Simulation summary

According to r2SCAN, barium ferrate (No. 88) has a computed band gap of 1.60 eV.